First-principles data

We ran r2SCAN on ScZrAu2Zn2 [P-3m1] and found that its states at the Fermi level per eV per atom of its element (Sc 3d) is 0.71, its states at the Fermi level per eV per atom of its element (Zr 4d) is 1.25, its states at the Fermi level per eV per atom of its element (Au 5d) is 0.079 and its states at the Fermi level per eV per atom of its element (Zn 3d) is 0.009. We ran r2SCAN on Ca2CrAl3 [P63/mmc] and found that its states at the Fermi level per eV per atom of its element (Ca 3d) is 0.32, its states at the Fermi level per eV per atom of its element (Cr 3d) is 0.41 and its states at the Fermi level per eV per atom of its element (Al 3p) is 0.39. When AlAu$_{2}$Hf$_{3}$ [Fd-3m] is calculated with r2SCAN, the states at the Fermi level per eV per atom of its element (Hf 5d) is 0.93, the states at the Fermi level per eV per atom of its element (Au 5d) is 0.15 and the states at the Fermi level per eV per atom of its element (Al 3p) is 0.18. We ran r2SCAN on Mn$_{4}$Sb$_{3}$Te [P-6m2] and found that its states at the Fermi level per eV per atom of its element (Mn 3d) is 0.32, its states at the Fermi level per eV per atom of its element (Sb 5s) is 0.025, its states at the Fermi level per eV per atom of its element (Sb 5p) is 0.38, its states at the Fermi level per eV per atom of its element (Te 5s) is 0.010 and its states at the Fermi level per eV per atom of its element (Te 5p) is 0.10. We ran r2SCAN on La$_{2}$Si$_{3}$ [P-1] and found that its states at the Fermi level per eV per atom of its element (La 5d) is 0.65, its states at the Fermi level per eV per atom of its element (La 4f) is 0.073 and its states at the Fermi level per eV per atom of its element (Si 3p) is 0.22. We ran r2SCAN on Ga$_{6}$RhRu$_{5}$ [Immm] and found that its states at the Fermi level per eV per atom of its element (Ru 4d) is 1.48, its states at the Fermi level per eV per atom of its element (Rh 4d) is 0.60, its states at the Fermi level per eV per atom of its element (Ga 4s) is 0.013 and its states at the Fermi level per eV per atom of its element (Ga 4p) is 0.12. When La$_{2}$Zn [C2/m] is calculated with r2SCAN, the states at the Fermi level per eV per atom of its element (La 5d) is 1.02, the states at the Fermi level per eV per atom of its element (La 4f) is 0.11 and the states at the Fermi level per eV per atom of its element (Zn 3d) is 0.012. We ran r2SCAN on Ba$_{3}$Rh$_{7}$Si$_{2}$ [R-3m] and found that its states at the Fermi level per eV per atom of its element (Ba 5d) is 0.24, its states at the Fermi level per eV per atom of its element (Rh 4d) is 0.63 and its states at the Fermi level per eV per atom of its element (Si 3p) is 0.22. When La$_{3}$N$_{2}$O [Immm] is calculated with r2SCAN, the states at the Fermi level per eV per atom of its element (La 5d) is 0.37, the states at the Fermi level per eV per atom of its element (La 4f) is 0.056, the states at the Fermi level per eV per atom of its element (O 2p) is 0.025 and the states at the Fermi level per eV per atom of its element (N 2p) is 0.048. We ran r²SCAN+rVV10 on Ba$_{2}$MnS$_{4}$ [I4/mmm] and found that its states at the Fermi level per eV per atom of its element (Ba 5d) is 0.097, its states at the Fermi level per eV per atom of its element (Mn 3d) is 0.13 and its states at the Fermi level per eV per atom of its element (S 3p) is 0.99. When Ag$_{3}$GaMg$_{6}$ [P2$_{1}$/m] is calculated with r2SCAN, the states at the Fermi level per eV per atom of its element (Ag 4d) is 0.024, the states at the Fermi level per eV per atom of its element (Ga 4s) is 0.077 and the states at the Fermi level per eV per atom of its element (Ga 4p) is 0.51. When As$_{2}$Ba$_{3}$Sb$_{2}$Zn$_{2}$ [C2/m] is calculated with r²SCAN+rVV10, the states at the Fermi level per eV per atom of its element (Ba 5d) is 0.079, the states at the Fermi level per eV per atom of its element (Zn 3d) is 0.002, the states at the Fermi level per eV per atom of its element (Sb 5s) is 0.016, the states at the Fermi level per eV per atom of its element (Sb 5p) is 0.19, the states at the Fermi level per eV per atom of its element (As 4s) is 0.002 and the states at the Fermi level per eV per atom of its element (As 4p) is 0.024. When PdAuSn2 [P-3m1] is calculated with r2SCAN, the states at the Fermi level per eV per atom of its element (Pd 4d) is 0.18, the states at the Fermi level per eV per atom of its element (Au 5d) is 0.085, the states at the Fermi level per eV per atom of its element (Sn 5s) is 0.081 and the states at the Fermi level per eV per atom of its element (Sn 5p) is 0.38. We ran r2SCAN on Ag$_{7}$S$_{3}$Se [Cm] and found that its states at the Fermi level per eV per atom of its element (Ag 4d) is 0.16, its states at the Fermi level per eV per atom of its element (Se 4p) is 0.62 and its states at the Fermi level per eV per atom of its element (S 3p) is 0.59. When La6Sn2Te3Se [C2/m] is calculated with r²SCAN+rVV10, the states at the Fermi level per eV per atom of its element (La 5d) is 0.53, the states at the Fermi level per eV per atom of its element (La 4f) is 0.088, the states at the Fermi level per eV per atom of its element (Sn 5s) is 0.002, the states at the Fermi level per eV per atom of its element (Sn 5p) is 0.15, the states at the Fermi level per eV per atom of its element (Te 5s) is 0.002 and the states at the Fermi level per eV per atom of its element (Te 5p) is 0.059. We ran r2SCAN on YPt2Zn2 [I4/mmm] and found that its states at the Fermi level per eV per atom of its element (Y 4d) is 0.58, its states at the Fermi level per eV per atom of its element (Pt 5d) is 0.17 and its states at the Fermi level per eV per atom of its element (Zn 3d) is 0.008. We ran r2SCAN on Mo$_{3}$NbTi$_{2}$ [Imma] and found that its states at the Fermi level per eV per atom of its element (Ti 3d) is 1.37, its states at the Fermi level per eV per atom of its element (Nb 4d) is 0.67 and its states at the Fermi level per eV per atom of its element (Mo 4d) is 1.40. When Al$_{5}$BaPd$_{3}$ [Cmcm] is calculated with r2SCAN, the states at the Fermi level per eV per atom of its element (Ba 5d) is 0.55, the states at the Fermi level per eV per atom of its element (Pd 4d) is 0.19 and the states at the Fermi level per eV per atom of its element (Al 3p) is 0.40. We ran r2SCAN on NNi$_{2}$Ta$_{4}$ [Fd-3m] and found that its states at the Fermi level per eV per atom of its element (Ta 5d) is 0.65, its states at the Fermi level per eV per atom of its element (Ni 3d) is 0.69 and its states at the Fermi level per eV per atom of its element (N 2p) is 0.074. When Ga$_{4}$Rh$_{5}$Ta [P4/mmm] is calculated with r2SCAN, the states at the Fermi level per eV per atom of its element (Ta 5d) is 0.86, the states at the Fermi level per eV per atom of its element (Rh 4d) is 0.35, the states at the Fermi level per eV per atom of its element (Ga 4s) is 0.041 and the states at the Fermi level per eV per atom of its element (Ga 4p) is 0.091. When CuPd$_{8}$Pt$_{2}$ [C2/m] is calculated with r2SCAN, the states at the Fermi level per eV per atom of its element (Pd 4d) is 1.37, the states at the Fermi level per eV per atom of its element (Pt 5d) is 1.59 and the states at the Fermi level per eV per atom of its element (Cu 3d) is 0.41. When CmAuAl4Ge2 [R-3m] is calculated with r2SCAN, the states at the Fermi level per eV per atom of its element (Cm 6d) is 0.42, the states at the Fermi level per eV per atom of its element (Cm 5f) is 0.082, the states at the Fermi level per eV per atom of its element (Au 5d) is 0.023, the states at the Fermi level per eV per atom of its element (Al 3p) is 0.11, the states at the Fermi level per eV per atom of its element (Ge 4s) is 0.015 and the states at the Fermi level per eV per atom of its element (Ge 4p) is 0.11. We ran r2SCAN on Au$_{3}$NbPd$_{12}$ [P4/mmm] and found that its states at the Fermi level per eV per atom of its element (Nb 4d) is 0.64, its states at the Fermi level per eV per atom of its element (Pd 4d) is 0.85 and its states at the Fermi level per eV per atom of its element (Au 5d) is 0.21. When Pd6CuAg2 [Fmmm] is calculated with r2SCAN, the states at the Fermi level per eV per atom of its element (Pd 4d) is 0.94, the states at the Fermi level per eV per atom of its element (Cu 3d) is 0.21 and the states at the Fermi level per eV per atom of its element (Ag 4d) is 0.12.